DFT results

formula & case & functional & remark & quadrupole coupling C_Q of ⁶⁷Zn [MHz] \\
\hline
InGaZnO$_{4}$ in the amorphous phase & Zn atom (bonded to 4 O; 3.58 Å from the defect) at interstitial H (charge -1; as a hydroxyl; nearest metals Ga at 2.2 Å, Zn at 2.4 Å, Ga at 2.4 Å, In at 2.9 Å and Ga at 3.0 Å) & LAK on r²SCAN geometries & such values missed their lab check; a learned potential made the glass; metals trap two of the electrons, and in HSE06 such forms are almost never as stable as charge +1; includes a lasting rearrangement of the glass & -14.8 \\